Simulation summary

A (10-10) film of CoPt (about 9 Å thick) was studied in r2SCAN, where its D(E) averaged from about 0.2 eV below to about 0.2 eV above E_F equals 0.743 states/eV per atom, its spin polarization near E_F equals -44.75 % and its max. atomic spin moment m_s equals 2.189 μB.

The (101) surface plane of AgLa2Ni2 [No. 127] (6.8 Å film) was studied in PBEsol, where its D(E) averaged from about 0.2 eV below to about 0.2 eV above E_F equals 0.811 states/eV per atom.

The (11-20) surface of LaAu2ZnGa2 [P-3m1] (4.4 Å film) was studied in r2SCAN, where its D(E) averaged from about 0.2 eV below to about 0.2 eV above E_F equals 0.621 states/eV per atom.

The (101) surface plane of As5Cu6Sr2 [No. 139] (8.2 Å film) was studied in r2SCAN (remark: doubtful: the cells may differ in a second way, such as a distortion that only some of them made, so their differences needn't come from the stated change), where its D(E) averaged from about 0.2 eV below to about 0.2 eV above E_F equals 0.386 states/eV per atom.